formula & case & method & remark & result \\
\hline
reaction cod* → cyclo[CH2CH2CHCHCH2CHCHCH]* + H* on Cu(111) & cod: 1,5-cyclooctadiene & RPBE//rev-vdW-DF2 & not checked against measurements & reaction energy E_rxn, non-interacting separate adsorbates 0.69 eV \\
interfacial B at coincident Mo(110)/w-AlN(000-1) (N-terminated) & Γ = 1/0.84 atoms/nm², 6:5 interface supercell, twisted by 19.5°, AlN lattice strained 1.4% and -0.6% & r²SCAN & this method missed its lab check; an idealized interface, with no sites tried inside the AlN; includes a transfer of charge that parted faces wouldn't have & ΔW_sep per solute atom (Rice-Wang), solute on the AlN fracture surface, negative for embrittlement -3.84 eV; change in work of separation per unit area, solute on the AlN fracture surface -0.73 J m-2 \\